Calculated properties

Q: What does rVV10 give for NbS2 (niobium(IV) sulfide) (R3m, rhombohedral) (at 8 GPa)?
A: The electronic DOS in a window of about ±0.2 eV centered on the Fermi energy is 0.804 states/eV per atom and the mean Fermi speed is 2.766 10⁵ m/s.

Q: What does r2SCAN meta-GGA give for CsCl-type AuZn?
A: The formation energy is -0.22 eV atom⁻¹.
In the lab, it shows a formation enthalpy of -46.1 kJ/mol, or -0.239 eV/atom (298 K).